Crystal	Case	Functional	Result
third intermediate in the aqueous cleavage of the Si-N bond of Si(NH2)2(OH)-NHSiH3 (a cluster model of silicon nitride) by water (helped by NH4⁺)	3 further explicit waters, etchant at 1 mol/L, associative path; at this point: adduct	B3LYP-D4/C-PCM	d(Si–N) for the bond to the leaving group 2.076 angstrom
third transition state in the aqueous cleavage of the Si-N bond of Si(NH2)2(OH)-NHSiH3 (a cluster model of silicon nitride) by two HF	3 further explicit waters, etchant at 1 mol/L, its parts already together, associative path; at this point: Si-F forms	B3LYP-D4/C-PCM	d(Si–N) for the bond to the leaving group 1.711 angstrom; magnitude of the imaginary wavenumber 67 cm^-1; r(Si–F, forming) 2.794 angstrom; angle between the forming bond and the leaving-group bond 178 degrees
transition state in the aqueous cleavage of the Si-N bond of Si(CH2SiH3)(OH)2-NHSiH3 (a cluster model of SiCN) by water	3 further explicit waters, in pure water, direct path with no adduct; at this point: Si-O forms, Si-N breaks and 3 H transfers	B3LYP-D4/C-PCM	d(Si–N) for the bond to the leaving group 2.463 angstrom; magnitude of the imaginary wavenumber 163 cm^-1; r(Si–O, forming) 1.883 angstrom; angle between the forming bond and the leaving-group bond 171 degrees
second reaction intermediate of Si–N bond cleavage by H2O, assisted by H2SO4, in the Si(NHSiH3)3-NH2 cluster model of silicon nitride in water	3 further explicit waters, etchant at 1 mol/L, its parts already together, associative path; at this point: adduct	B3LYP-D4/C-PCM	d(Si–N) for the bond to the leaving group 1.989 angstrom; Si–O bond distance (new bond) 1.875 angstrom; entering group–reaction centre–leaving group bond angle 175 degrees
the first intermediate in the aqueous cleavage of the Si-N bond of Si(OH)3-N(SiH3)2 (a cluster model of silicon nitride) by water	3 further explicit waters, in pure water, associative path; at this point: adduct	B3LYP-D4/C-PCM	d(Si–N) for the bond to the leaving group 1.764 angstrom
second reaction intermediate of Si–N bond cleavage by H2O, assisted by HF, in the Si(NH2)3-N(SiH3)2 cluster model of silicon nitride in water	3 further explicit waters, etchant at 1 mol/L, associative path; at this point: adduct	B3LYP-D4/C-PCM	d(Si–N) for the bond to the leaving group 1.765 angstrom; Si–O bond distance (new bond) 1.788 angstrom; entering group–reaction centre–leaving group bond angle 94 degrees
the sixth transition state in the aqueous cleavage of the Si-N bond of Si(NH2)3-N(CH3)SiH3 (a cluster model of SiCN) by acid hydrolysis with H3O⁺	3 further explicit waters, etchant at 1 mol/L, associative path; at this point: H transfer	B3LYP-D4/C-PCM	d(Si–N) for the bond to the leaving group 2.002 angstrom; magnitude of the imaginary wavenumber 990 cm^-1
transition state 2 of the aqueous Si(NHSiH3)3-NH2 + HCl reaction (Si-N cleavage, silicon nitride cluster model)	3 further explicit waters, etchant at 1 mol/L, its parts already together, associative path; at this point: Si-N breaks	B3LYP-D4/C-PCM	d(Si–N) for the bond to the leaving group 2.726 angstrom; magnitude of the imaginary wavenumber 104 cm^-1